- NiMoP$_{2}$ (P6$_{3}$/mmc): GGA-PBE D(E) averaged from about 0.4 eV below to about 0.4 eV above E$_{F}$ 0.322 states/eV per atom
- MgZn2-type ZrOs$_{2}$, (10-10) face, 13.4 Å film: GGA-PBEsol WF 4.02 eV
- ordered Ta$_{0.5}$Nb$_{0.5}$W (C2/c): GGA-PBE V/N 17.0 Å^3/atom
- ordered InSe$_{0.5}$S$_{0.5}$ (R3m), 2D sheet, 1 layer: LDA (remark: doubtful) orientationally averaged effective hole mass (harmonic average) 3.410 m0
- Y$_{2}$Sc$_{3}$N$_{5}$, (100) slab, about 10 Å thick ({211} on the underlying cubic axes), with In for the outermost Y: GGA-PBE D(E) averaged from about 0.2 eV below to about 0.2 eV above E$_{F}$ 0.483 states/eV per atom
- boron phosphide (BP) (P6$_{3}$/mmc), 2D sheet, 2 layers: rVV10 E$_{vac}$ − E$_{VBM}$ 5.24 eV
- BaCoNiAs$_{2}$ (I-4m2), (100) face, 4.0 Å film: PET-OMat-S (machine-learned potential) surface energy σ 0.66 J/m2
- TiS2 (P-3m1): LDA D(E) averaged from about 0.2 eV below to about 0.2 eV above E$_{F}$ 0.208 states/eV per atom, mean Fermi velocity ⟨v$_{F}$⟩ 3.582 10⁵ m/s